| Formula | Symmetry | Case | Functional | Remark | Result | measured |
|---|---|---|---|---|---|---|
| LaAuAl$_3$ | I4mm, No. 107 | neutral N interstitial (N$_{i}$), 25-atom supercell, elemental reference states | SCAN | doubtful: it includes the strain energy of another functional's geometry | E$_{form}$ -1.01 eV | - |
| GeBiSbTe4 | R3m | freestanding sheet, 2 layers | HSEsol | - | calculated minimum direct band gap 0.749 eV | bulk GeBiSbTe4 (trigonal, R-3m): band gap = 0.2 eV |
| BaCO3 | Pnma | - | PBE | - | calculated E$_{gap}$ 4.44 eV | - |
| SnBiSbTe$_4$ | C2/m, No. 12 | 2D slab, layer count 1 | PBE | - | ionization energy 5.00 eV | - |
| rock-salt SrO | Fm$\bar{3}$m, No. 225 | neutral Sr monovacancy (V$_{Sr}$), in the oxygen-rich limit, using a cell of 32 atoms | PBE | - | E$_{form}$ 1.76 eV | - |
| Hf2MoWO10 | Cm | - | PBE | doubtful: the average over energy may be far from the value at the Fermi level itself, and can even change the other way | average DOS within approximately ±0.4 eV of the Fermi level 0.038 states/eV per atom | - |
| Rh2P | Fm-3m | (111) surface, 19.0 Å film | r2SCAN | - | calculated E$_{gap}$ 0.00 eV | bulk Rh2P (C1, Fm-3m): band gap = 0 eV (a metal, no gap) |
| CsKCl2 | P4/mmm | - | r2SCAN | - | volume 31.8 Å^3/atom | - |